Crystal  System  Theory  Remark  Transition state (TS) energy with the zero set at the non-interacting neutral dangling bond, gas-phase H₂ and Al₀.₂₅Ga₀.₇₅N valence-band-edge hole [eV]
twofold-coordinated N with a dangling bond (bonded to two Si) near Si₃N₄/Al₀.₂₅Ga₀.₇₅N interfaces on polar Al₀.₂₅Ga₀.₇₅N faces  2.7 Å into the amorphous Si3N4 from interface 1, the metal face, (0001), of Al0.25Ga0.75N against Si3N4, total charge +1, reaction: among the atoms of N-H + H on an anion, a step that breaks Al-H, N-H and N-H and forms H-H and N-H  HISS  one path at one site in one model; a more direct path may be much lower; not checked against measurements  -2.15